When tetragonal ordered ZnGe0.5Si0.5As2 (I-4, tetragonal) is calculated with PET-OMAD-S+D3(BJ) (machine-learned potential), the B_0 is 74 GPa. We ran PBEsol on tetragonal ZrTiCl5F (I4mm, tetragonal) (remark: not the ground state) and found that its electronic density of states near the Fermi level (within about 0.4 eV) is 0.489 states/eV per atom, its spin polarization near the Fermi level is 55.02 %, its highest Γ-point phonon frequency of the simulation cell is 413.5 cm^-1 and its maximum site-projected spin moment is 1.041 μ_B. We ran r2SCAN+D3(BJ)-ATM on monoclinic YLuNb2O8 (Cm, monoclinic) and found that its volume per atom is 15.0 A^3/atom. When Al3InPAsSb2 (Cm) is calculated with r2SCAN, the electron effective mass m* is 0.17 m_0. When body-centered tetragonal In is calculated with PBEsol+D3, the electronic density of states near the Fermi level (within about 0.2 eV) is 0.410 states/eV per atom and the mean carrier speed at the Fermi energy is 16.07 10⁵ m/s. When trigonal MgTlBiCl6 (P312, trigonal) (-2.4% isotropic strain within the (11-20) plane) is calculated with r2SCAN+rVV10+SOC, the volume per atom is 29.2 A^3/atom. When orthorhombic Ta5Cu (Cmmm, orthorhombic) is calculated with r2SCAN, the volume per atom is 17.1 A^3/atom. When rhombohedral ordered Mg0.8Zn0.2S0.6Se0.4 (R3m, rhombohedral) is calculated with TM, the hole effective mass (harmonic mean over directions) is 0.471 m_0.